Computed values

| compound | space group | system | theory | remark | result |
|---|---|---|---|---|---|
| RbKPbSnBr2Cl4 | P-1 | (112) surface | r2SCAN+rVV10 | - | surface energy γ 0.2 J/m^2 |
| orthorhombic AlB₂Ti₂ | Cmmm | - | r2SCAN | - | calculated density 4.23 g/cm^3; ΔE vs. competing phases 23 meV atom⁻¹; cohesive energy per atom 5.88 eV atom⁻¹; electronic DOS g(E_F) 0.33 per eV per atom |
| CrFe2Pt4 | P4/mmm | - | r2SCAN | - | compression modulus 219 GPa |
| monoclinic Al₃O₆V (110) | Pc | - | r2SCAN+U | - | surface energy γ 1.7 J/m^2 |
| CoNiAlSi2 | P3m1 | (11-20) surface | r2SCAN | - | H₂ adsorption energy ΔE_ads in the molecular state from r2SCAN -0.37 eV |
| B1 SY (100) | - | - | r2SCAN+rVV10 | - | surface energy γ 0.8 J/m^2 |
| Pt2GaGe3 | Pn-3m | (110) surface | r2SCAN | - | surface energy γ 1.0 J/m^2 |
| orthorhombic AlO₆Pd₂ | Cmmm | - | r2SCAN | - | maximum magnetic moment on an individual atom 0.15 Bohr magnetons; saturation magnetisation μ_0M_s 0.12 T; magnitude of the spin polarization at the Fermi level 57 %; energy gain of the FM state over the most stable alternative spin configuration 8 meV per magnetic atom |
| Zn2SnSiN4 | Pmn21 | (010) surface, slab: large | learned potential, on a structure that it relaxed and DFT didn't | - | O adsorption energy from a machine-learned potential (geometry optimized with that potential, not DFT) 2.60 eV; S adsorption energy from a machine-learned potential (geometry optimized with that potential, not DFT) 0.14 eV; E_ads(O) − E_ads(S) from an MLIP (MLIP-relaxed structure, no DFT relaxation) 2.46 eV |
| hexagonal N₄Sn₂Ti₅ | P6̄m2 | - | r2SCAN | - | ΔH_f -1.4 eV atom⁻¹ |
| triclinic Lu₁₅O₄₈PbTcW₇ | P1 | - | r2SCANh | - | ΔE vs. competing phases 20 meV atom⁻¹ |
| monoclinic AsGe₂P₃Zn₂ | C2 | - | DD-RSH-CAM with spin-orbit coupling | - | calculated band-gap energy 1.8 eV |
| tetragonal BaGe₂Tc₈Ti₁₀ | P4/mmm | - | r2SCAN | - | cell volume per atom 17 A^3/atom |
| thenardite-type Ag₂O₄S | - | - | r2SCAN | - | compression modulus 69 GPa |
| V2Ru | I4/mmm | (102) surface | r2SCAN | - | electron work function 4.2 eV |
| tetragonal Ce₄NiSb₄ | I4̄2m | - | r2SCAN | the magnetic order is undecided | net spin moment 0.4 Bohr magnetons per atom |